First-principles data

## monoclinic MoTl₂O₄ (No. 5)
DFT-PBE results
computed energy band gap: 3.5 eV